Calculated properties

## HgBe7Te8 (mercury beryllium telluride) (F-43m, No. 216)
r2SCAN+rVV10 results
density: 5.55 g/cm³
energy above competing phases: 43 meV/atom
cohesive energy: 3.37 eV/atom

## Th2Ni2In intermetallic (Cmmm, No. 65)
r2SCAN results
density: 10.48 g/cm³
energy above competing phases: 13 meV/atom
cohesive energy: 5.23 eV/atom
states at Fermi level: 0.75 per eV per atom